Calculated properties

DFT (r2SCAN) run on Ga-Zn-O in the amorphous phase (Ga:Zn at. ratio 1:2), Zn atom (bonded to 4 O; 3.07 Å from the defect) at an O vacancy holding one H (charge +1; as H on metal; the missing O was bonded to 4 Zn; nearest metals Zn at 1.7 Å, Zn at 2.0 Å, Zn at 2.2 Å, Zn at 2.7 Å and Zn at 3.2 Å) (remark: such values missed their lab check; a learned potential made the glass) finished: zinc-67 quadrupolar coupling C_Q = 34.1 MHz, η (EFG) = 0.59
LAK on r2SCAN geometries run on Ga-Zn-O in the amorphous phase (Ga:Zn at. ratio 1:5), Zn atom (bonded to 4 O; 3.61 Å from the defect) (the higher in coupling of 2 such) at an O vacancy holding one H (charge -1; as H on metal; the missing O was bonded to 4 Zn; nearest metals Zn at 1.9 Å, Zn at 2.0 Å, Zn at 2.1 Å, Zn at 2.2 Å and Zn at 3.4 Å) (remark: such values missed their lab check; a learned potential made the glass; it may ionize in a larger cell; metals trap two of the electrons, and in HSE06 such forms are almost never as stable as charge +1) finished: zinc-67 quadrupolar coupling C_Q = 26.2 MHz
LAK on r2SCAN geometries run on Ga-Zn-O in the amorphous phase (Ga:Zn at. ratio 1:1), Zn atom (bonded to 4 O; to 5 O without the defect; 2.39 Å from the defect) at an O vacancy holding one H (charge +1; as H on metal; the missing O was bonded to 2 Ga and 2 Zn; nearest metals Ga at 1.8 Å, Ga at 2.1 Å, Zn at 2.4 Å, Zn at 2.4 Å and Zn at 3.5 Å) (remark: such values missed their lab check; a learned potential made the glass; the sign means little, as η is near 1) finished: zinc-67 quadrupolar coupling C_Q = 14.7 MHz
HSE06 on r2SCAN geometries run on In-Zn-O in the amorphous phase (In:Zn at. ratio 1:2), Zn atom (neighbours O at 1.93, 1.95 and 1.98 Å; H at 1.87 Å; nearest metal Zn at 2.91 Å; 1.87 Å from the defect) at interstitial H (charge -1; as H on metal; nearest metals Zn at 1.9 Å, In at 1.9 Å, Zn at 1.9 Å, Zn at 3.2 Å and Zn at 3.2 Å) (remark: such values missed their lab check; a learned potential made the glass; usually not the lowest form at this charge; includes a lasting rearrangement of the glass) finished: zinc-67 quadrupolar coupling C_Q = 25.3 MHz, η (EFG) = 0.37